Calculated properties

r²SCAN gives the complex formed by a native N interstitial and a H interstitial defect in alpha-GaN (charge +1, C1 symmetry, atom: the defect's H, with 1 N as neighbours) a d(H···N) to the closest acceptor that N–H points towards of 2.07 Å, a donor–acceptor distance d(N···N) for the closest acceptor faced by N–H of 2.98 Å and a donor–hydrogen–acceptor angle for N–H and the nearest acceptor it faces (N) of 145 degrees.